Computed values

At the transition-state theory on r²SCAN+rVV10 level, the reaction C4H7O* + H2 → butanal + H* at a full inhibitor layer of butanal (bound by butanal → C4H7O* + ½ H2; 5.6 per nm²) on clean TiN(100) (lateral cell area 1.78 nm², under 10 Pa of gas) (remark: this method missed its lab check on layers' densities and losses; the loss may only thin the layer) shows a log10 of the net turnover frequency in s⁻¹ at 150 °C, neglecting competing reactions of -12.5, a log10 of the net turnover frequency in s⁻¹ at 250 °C, neglecting competing reactions of -8.4, a log10 of the net turnover frequency in s⁻¹ at 350 °C, neglecting competing reactions of -5.7 and a log10 of the net turnover frequency in s⁻¹ at 450 °C, neglecting competing reactions of -3.8.

According to optB88-vdW//r²SCAN+rVV10, the reaction [C6H5N]H* + Cu(hfac)2 → [C6H5N]Cu(hfac)* + Hhfac (Cu(hfac)2 = bis(hexafluoroacetylacetonato)copper) at a full inhibitor layer of aniline (bound by aniline → C6H6N* + ½ H2; 5.4 per nm²) on clean Cu(111) (A = 1.48 nm² per cell) (remark: not checked against measurements; a lower path may exist; from a constrained structure, not a true saddle) has an energy of the transition state with respect to the separated reactants of 4.99 eV.

At the transition-state theory on optB88-vdW//r²SCAN+rVV10 level, the reaction [C4H9S]* + HfCl4 → Cl* + [C4H9S]HfCl3 at a full inhibitor layer of butanethiol (bound by BuSH → C4H9S* + ½ H2; 6.5 per nm²), less one molecule per cell, on bare NiAl(110) (0.92 nm² cell, gas at 10 Pa) (remark: not checked against measurements; a structure isn't fully relaxed; from a constrained structure, not a true saddle; the final products' energy is unknown; the reference layer relaxed to a lower form; the top may be a constrained point on the way into the layer; with estimated vibrations) shows a log10 of the net turnover frequency in s⁻¹ at 150 °C, neglecting competing reactions of -37.8, a log10 of the net turnover frequency in s⁻¹ at 250 °C, neglecting competing reactions of -30.6 and a log10 of the net turnover frequency in s⁻¹ at 350 °C, neglecting competing reactions of -25.6.

According to transition-state theory on ωB97M-V//r²SCAN+rVV10, the reaction O-H* + Ru(EtCp)2 → O-Ru(EtCp)* + EtCpH (Ru(EtCp)2 = bis(ethylcyclopentadienyl)ruthenium) at a full inhibitor layer of trimethoxy(phenyl)silane (bound by SiPh(OMe)3 + H* → SiC8H11O2* + CH4O; 2.1 per nm²), less one molecule per cell, on amorphous SiO2 with 4.1 OH per nm² (1.45 nm² cell, gas at 10 Pa) (remark: not checked against measurements; one patch of a glass that a learned potential made; the reference layer relaxed to a lower form; the slab has a lower form; with estimated vibrations) has a log10 k_des (k_des in s⁻¹) for the gaseous product at 250 °C of 3.4.

At the transition-state theory on rev-vdW-DF2//r²SCAN+rVV10 level, HfCl4 adsorbed on a full inhibitor layer of CF3C2H4SH (bound by CF3C2H4SH → C3H4SF3* + ½ H2; 6.1 per nm²) on clean W(110) (lateral cell area 1.48 nm², under 10 Pa of gas) (remark: not checked against measurements; with estimated vibrations) shows a log10(equilibrium coverage) of the molecularly adsorbed species at 250 °C, as a fraction of sites and with reactions neglected of -10.9.

According to optB88-vdW//r²SCAN+rVV10, the reaction C4H9S* → C4H8 + SH* at a full inhibitor layer of butanethiol (bound by BuSH + OH* → C4H9S* + H2O; 5.7 per nm²) on native cobalt oxide, modelled as wurtzite CoO(0001) with 5.7 bridging OH/nm² (A = 1.40 nm² per cell) (remark: r2SCAN+rVV10 missed its lab check on layers' densities and losses; a lower path may exist; a structure isn't fully relaxed; this method nearly closes the oxide's gap) has an activation energy E_a of 1.92 eV.

According to r²SCAN+rVV10, the reaction [C2H3O2]* + HfCp(OMe)3 → OMe* + [C2H3O2]Hf(C5H5)(OMe)2* (HfCp(OMe)3 = (cyclopentadienyl)trimethoxohafnium) at a full inhibitor layer of acetic acid (bound by AcOH + OH* → C2H3O2* + H2O; 6.7 per nm²), less one molecule per cell, on amorphous HfO2 with 6.7 OH per nm² (1.19 nm² cell) (remark: an unconfirmed saddle; one patch of a glass that a learned potential made) has a shortest reacting Hf–O bond distance in the transition-state structure, of 3 of 1.99 Å and a TS Hf–O distance (reacting, longest of 3) of 3.29 Å.

According to transition-state theory on rev-vdW-DF2//r²SCAN+rVV10, the reaction Ru(acac)3 → Ru(acac)2* + acac* (Ru(acac)3 = tris(acetylacetonato)ruthenium) at a full inhibitor layer of bis(dimethylamino)dimethylsilane (bound by SiMe2(NMe2)2 → SiC6H17N2* + ½ H2; 1.9 per nm²), less one molecule per cell, on bare Ru(0001) (1.57 nm² cell, gas at 10 Pa) (remark: not checked against measurements; from a constrained structure, not a true saddle; the top may be a constrained point on the way into the layer; with estimated vibrations) has a log10 k_fwd (k_fwd in s⁻¹, adsorbed reactant) at 250 °C of -5.5.

According to rev-vdW-DF2//r²SCAN+rVV10, the reaction O-H* + WOCl4 → O-WOCl3* + HCl at a full inhibitor layer of aniline (bound by aniline + OH* → C6H6N* + H2O; 4.5 per nm²), less one molecule per cell, on amorphous Al2O3 with 7.2 OH per nm² (1.11 nm² cell) (remark: not checked against measurements; from a constrained structure, not a true saddle; one patch of a glass that a learned potential made; the slab has a lower form; the true top may be higher) has an energy of the transition state with respect to the separated reactants of 1.50 eV, an activation barrier from the adsorbed state of 2.09 eV and a transition-state energy difference between the inhibited and uninhibited surfaces (inhibited − uninhibited, each at its best site) of 2.58 eV.

At the HSE06-D3(BJ)//r²SCAN+rVV10 with a ωB97M-V cluster correction level, the reaction Si-H* + MoOCl4 → Si-Cl* + MoHOCl3 on H-covered Si0.5Ge0.5(100)-(2×1) in which both atoms of every dimer carry one H each (A = 1.22 nm² per cell) (remark: r2SCAN+rVV10 missed its lab check on barriers; a higher saddle may lie on the way; a lower path may exist; one random arrangement of the alloy) shows an energy of the transition state with respect to the separated reactants of -0.32 eV.

At the transition-state theory on r²SCAN+rVV10 level, the reaction Hf(NEtMe)4 → Hf(NEtMe)3* + NEtMe* (opening one of the surface's Si-Si bonds; Hf(NEtMe)4 = tetrakis(ethylmethylamido)hafnium) on Si(100)-(2×1), with one Cl on each dimer atom (1.18 nm² cell, gas at 10 Pa) (remark: this method missed its lab check on sticking probabilities; a higher saddle may lie on the way; a lower path may exist; an electron probably moves on adsorption; crowded by its periodic images; with estimated vibrations) shows a log10(A / s⁻¹) for the reaction from the adsorbed state at 250 °C of 8.7 and a log10 k_fwd (k_fwd in s⁻¹, adsorbed reactant) at 250 °C of -22.7.

According to rev-vdW-DF2//r²SCAN+rVV10, the reaction Mo(MeCp)(CO)2(NO) → Mo(MeCp)(CO)(NO)* + CO (Mo(MeCp)(CO)2(NO) = dicarbonyl(methylcyclopentadienyl)(nitrosyl)molybdenum) on amorphous MoO3 with 4.1 OH per nm² (a model of molybdenum's native oxide) (1.46 nm² cell) (remark: not checked against measurements; one patch of a glass that a learned potential made; other bonds change too) has an overall energy change of reaction from isolated reactants to isolated products of 0.31 eV.

At the RPBE//r²SCAN+rVV10 level, the reaction O-H* + Hf(NEtMe)4 → O-Hf(NEtMe)3* + HNEtMe (Hf(NEtMe)4 = tetrakis(ethylmethylamido)hafnium) on disordered RuO2/Ru(0001) with 3.8 OH nm⁻², a stand-in for ruthenium's native oxide (A = 1.57 nm² per cell) (remark: r2SCAN+rVV10 missed its lab check on barriers; a lower path may exist; a lower, reacted state exists; a structure isn't fully relaxed; includes a change of the surface's moments; includes a rearrangement of the surface; its electronic state is in doubt; one patch of a glass that a learned potential made) shows an activation barrier from the adsorbed state of 0.22 eV.

At the optB88-vdW//r²SCAN+rVV10 level, the reaction Hf(NMe2)4 → C8H23HfN4* + H* (by C-H scission, on the surface's metal atoms; Hf(NMe2)4 = tetrakis(dimethylamido)hafnium) at a full inhibitor layer of butanethiol (bound by BuSH → C4H9S* + ½ H2; 5.0 per nm²) on (2×1) oxygen-covered Mo(110) surface (½ ML in threefold sites) (A = 1.82 nm² per cell) (remark: not checked against measurements; a product has no bond to the surface, and might desorb) shows a reaction energy from the separated reactants to the adsorbed products of 0.76 eV.